Task: estimate the r2SCAN result for Sc$_{4}$InS$_{2}$ [Cmcm].
Answer: nearest neighbours (Sc–S) 2.53 Å and nearest neighbours (Sc–In) 2.94 Å

Task: estimate the r2SCAN result for Pr$_{2}$BiO$_{2}$ [I4/mmm].
Answer: nearest neighbours (Pr–O) 2.35 Å and nearest neighbours (Pr–Bi) 3.68 Å